Crystal	Space group	Method	Result
LaPS	Pnma	r2SCAN	ε_inf 9.25; lowest optical phonon frequency at Γ 44 1/cm; top of the phonon spectrum at Γ with the LO–TO correction applied 443 1/cm
AsTe₂O₆F	Pmn2₁	r2SCAN	ε_inf 3.85
zinc chloride	P3₁21	r2SCAN	ε_inf 3.03
PbHfF₆	Fm3̄m	r2SCAN	ε_inf 2.11; lowest optical phonon frequency at Γ -8 1/cm; top of the phonon spectrum at Γ with the LO–TO correction applied 624 1/cm
KPH₂	Imm2	r2SCAN	ε_inf 3.07; lowest optical phonon frequency at Γ 107 1/cm; top of the phonon spectrum at Γ with the LO–TO correction applied 2344 1/cm; mean polar phonon frequency 122 1/cm
K₃Y₂V₃O₁₂	Ia3̄d	r2SCAN	ε_inf 3.43; frequency of the lowest-lying optical mode 66 1/cm; top of the phonon spectrum at Γ with the LO–TO correction applied 924 1/cm; Reststrahlen band width (Re ε < 0) within 770–1250 cm⁻¹ 132 1/cm
RbB₂F₇	P2₁	r2SCAN	ε_inf 1.80
TiSiS₄	C2/m	r2SCAN	ε_inf 7.83
RbKPdTe2	Imm2	r2SCAN	ε_inf 6.83
BeMoO4	I-4	r2SCAN	ε_inf 2.52; lowest optical phonon frequency at Γ 41 1/cm; top of the phonon spectrum at Γ with the LO–TO correction applied 1052 1/cm
phosphorus oxynitride	Pnma	PBEsol	ε_inf 2.84; lowest optical phonon frequency at Γ -131 1/cm; top of the phonon spectrum at Γ with the LO–TO correction applied 1584 1/cm
strontium thiocyanate	C2/m	r2SCAN	ε_inf 3.29
lithium trifluoroberyllate	Cc	r2SCAN	ε_inf 1.72
LiRaBr₃	R3̄c	r2SCAN	ε_inf 3.49
Be₂SiSe₄	I4̄	r2SCAN	ε_inf 6.17; lowest optical phonon frequency at Γ 117 1/cm; top of the phonon spectrum at Γ with the LO–TO correction applied 558 1/cm; inverse effective dielectric constant (1/ε∞ − 1/ε_0) 0.0431
Au3TaTe4	P-43m	r2SCAN	ε_inf 9.66